Computed values

r²SCAN predicts that Hf4TaMo3Nb4 (space group No. 107) has a V/N of 18.6 Å^3/atom. r²SCAN predicts that Cd substituting for Cu in Cu2ZnI4 (space group No. 121) (1 in 10) has an energy of substitution of 0.75 eV. HSE gives Y2CuAl3 (space group No. 194) an electronic density of states near the Fermi level (within about 0.4 eV) of 0.477 states/eV per atom. N12 predicts that a (101)-oriented slab of LaPd4In2 (about 9 Å thick (on the ordered crystal's own axes), with Cd for the outermost In) has a computed band-gap energy of 0.00 eV. r²SCAN+SOC gives Ti3Ir (space group Fm-3m) a formation energy of -0.56 eV per atom. mTASK gives the (110) surface of Ti4IrAu (space group P4/mmm) (4.3 Å film) an electron work function of 3.39 eV. rVV10 gives an ultrathin sheet of HfTiSnS6 (space group No. 8) (1 layer) a computed band-gap energy of 0.79 eV. r²SCAN gives a neutral Y-on-Ag antisite in YAgAl (space group No. 187) (36-atom cell) an electronic density of states near the Fermi level (within about 0.4 eV) of 0.557 states/eV per atom. HSE predicts that Cd substituting for Hg (next to 4 Te) in Hg2SeTe (space group No. 160) (1 in 16) (remark: doubtful: it includes the strain energy of another functional's geometry) has an energy of substitution of -0.61 eV. SG4 gives a neutral missing W atom in TaWMo5 (space group No. 107) (35-atom cell) an electronic density of states near the Fermi level (within about 0.4 eV) of 0.610 states/eV per atom. GGA-PBEsol gives Hf2B3C (space group Imm2) (remark: doubtful: the cell and its end members may not have kept one structure) a ΔH_mix relative to HfB2 (P6/mmm) and HfC2 (P6/mmm) of 63.87 meV atom⁻¹. GGA-PBEsol gives the (110) face of CrRuIrGa (space group No. 216) (6.3 Å film) (remark: not the ground state) a computed band-gap energy of 0.00 eV. r²SCAN+SOC predicts that LaGa2Al4 (space group No. 65) has a formation energy of -0.32 eV per atom. r²SCAN gives Sn substituting for Al in Al2C (space group No. 164) (1 in 18) (remark: doubtful) an energy of substitution of 1.72 eV. r²SCAN predicts that the (101) face of Sm2Ti2O5S2 (space group No. 139) (3.7 Å film) has a largest local magnetic moment (spin contribution) of 5.034 μB. r²SCAN+SOC predicts that the (110) surface of Ba2Au (space group Fd-3m) (11.6 Å film) has an electron work function of 2.39 eV. HSE gives Na substituting for Y in yttrium hexaboride (YB6) (space group No. 221) (1 in 8) an electronic density of states near the Fermi level (within about 0.4 eV) of 0.096 states/eV per atom. optB86b-vdW predicts that the (100) face of zirconium disilicide (ZrSi2) (space group No. 63) (9.2 Å film) has a computed band-gap energy of 0.00 eV. In the lab, bulk ZrSi2 (Cmcm) shows a band gap of 0 eV (metallic, no gap). HSE predicts that a neutral P interstitial in HfPTe (space group C2/m) (30-atom cell, from the pure elements) (remark: doubtful: it includes the strain energy of another functional's geometry) has a formation energy E_f of 3.10 eV. HSE predicts that a neutral missing As atom (next to 3 Ga and 1 In) in InGa3N2As2 (space group No. 156) (32-atom cell, from the pure elements) (remark: doubtful: it includes the strain energy of another functional's geometry) has a formation energy E_f of 0.56 eV. r²SCAN gives a (10-11)-oriented slab of Sr4In2Ga (about 14 Å thick (on the ordered crystal's own axes), with La for the outermost Sr) an electron work function of 2.93 eV. BLYP gives a neutral missing B atom (site 1 of 2) in GaAlB2P4 (space group No. 8) (32-atom cell) (remark: doubtful) a total spin moment ms of the cell of 0.492 μB and a largest local magnetic moment (spin contribution) of 0.295 μB. rev-vdW-DF2 gives Cl substituting for S in NiAs-type niobium monosulfide (1 in 18) (remark: doubtful: it includes the strain energy of another functional's geometry) an energy of substitution of 1.95 eV. r²SCAN gives the (101) surface of SrCo2Sb2 (space group I4/mmm) (8.0 Å film) an electron work function of 4.71 eV. vdW-DF-cx gives I substituting for Se (site 1 of 7) in Pt4SSe7 (space group No. 156) (1 in 21) an electronic density of states near the Fermi level (within about 0.4 eV) of 0.286 states/eV per atom. N12 predicts that MoGa2SbO8 (space group No. 65) (remark: not the ground state) has an electronic density of states near the Fermi level (within about 0.4 eV) of 0.079 states/eV per atom, a spin polarisation of the electronic states near the Fermi level of 44.01 % and a largest local magnetic moment (spin contribution) of 0.803 μB. r²SCAN+D4 predicts that Bi substituting for Se (site 7 of 7) in Mg3Zn4Se7 (space group R3m) (1 in 21) has a total spin moment ms of the cell of 1 μB and a largest local magnetic moment (spin contribution) of 0.330 μB. r²SCAN gives the (001) surface of ScTaO4 (space group P21) (5.1 Å film) an E_vac − E_CBM of 1.11 eV. HSE gives the (100) face of IrZn8 (space group No. 139) (4.1 Å film) an electron work function of 3.90 eV. r²SCAN+rVV10 gives the (100) surface of Zr2N2O (space group I4/mmm) (8.0 Å film) an ionization potential of 4.91 eV. r²SCAN+rVV10 predicts that Bi substituting for Te (next to 3 Cd and 1 Zn) in CdZn4Se2Te3 (space group No. 8) (1 in 9) (remark: doubtful: it includes the strain energy of another functional's geometry) has an energy of substitution of 1.92 eV. PBEsol+DMFT predicts that Co substituting for Ni (next to 9 Ni and 3 Pd) in PtPdNi2 (space group No. 166) (25% Co) has a max. long-lived d moment (PM state) of 1.628 μB and an instantaneous d-shell moment (maximum over sites) of 1.928 μB.